DFT results

compound; symmetry; theory; E_f [eV/atom]; measured
MgTcP; #129; r²SCAN; -0.54; -
Rb2(NO2)Cl; #26; HSE06+D3; -1.38; -
Tl2Ba2O3; #166; r²SCAN; -1.72; -
TiRu2Al2; #139; r²SCAN; -0.83; -
LiCaFeAs2; P4/nmm; r²SCAN; -0.74; -
Rh6TlAs4; #187; r²SCAN; -0.42; -
Pt2H; #160; r2SCAN+rVV10; 0.10; -
Nb5As2I8; #12; r2SCAN+rVV10; -0.61; -
L-Mg2NF; -; r2SCAN+rVV10; -2.06; -
PtGaGe; #216; PBEsol; -0.50; -
Cd(SCN)2; #58; r²SCAN; 0.08; Cd(SCN)2 (phase not stated): formation enthalpy 0.077 eV/atom (298 K)
LaTaO4; #36; HSE06; -3.35; -